According to a learned potential, quasi-harmonic to first order, on a structure that the potential relaxed and DFT didn't, cubic HoPdPt4 in F-43m, No. 216 has a coefficient of linear thermal expansion parallel to c at room temperature (machine learning force field) of 9.7 10⁻⁶/K. At the a learned potential, quasi-harmonic to first order, on a structure that the potential relaxed and DFT didn't level, cubic La3Au3Sb4 in I-43d, No. 220 shows a coefficient of linear thermal expansion parallel to c at room temperature (machine learning force field) of 11.5 10⁻⁶/K. According to a learned potential, quasi-harmonic to first order, on a structure that the potential relaxed and DFT didn't, orthorhombic MoAl3B8 in Fmmm, No. 69 has a coefficient of linear thermal expansion parallel to c at room temperature (machine learning force field) of 13.8 10⁻⁶/K. At the a learned potential, quasi-harmonic to first order, on a structure that the potential relaxed and DFT didn't level, hexagonal PrMgAu2 in P63/mmc, No. 194 shows a coefficient of linear thermal expansion parallel to c at room temperature (machine learning force field) of 10.8 10⁻⁶/K. According to a learned potential, quasi-harmonic to first order, on a structure that the potential relaxed and DFT didn't, Mo2GaB2 in Cmmm has a coefficient of linear thermal expansion parallel to c at room temperature (machine learning force field) of 5.9 10⁻⁶/K. According to a learned potential, quasi-harmonic to first order, on a structure that the potential relaxed and DFT didn't, tetragonal PrNi2As2 in P4/nmm, No. 129 has a coefficient of linear thermal expansion parallel to c at room temperature (machine learning force field) of 4.7 10⁻⁶/K. According to a learned potential, quasi-harmonic to first order, on a structure that the potential relaxed and DFT didn't, orthorhombic BeB2C2 in Pmc21, No. 26 has a coefficient of linear thermal expansion parallel to c at room temperature (machine learning force field) of 9.3 10⁻⁶/K. At the a learned potential, quasi-harmonic to first order, on a structure that the potential relaxed and DFT didn't level, Ni3Zn3Si4 in Im-3m shows a coefficient of linear thermal expansion parallel to c at room temperature (machine learning force field) of 12.3 10⁻⁶/K.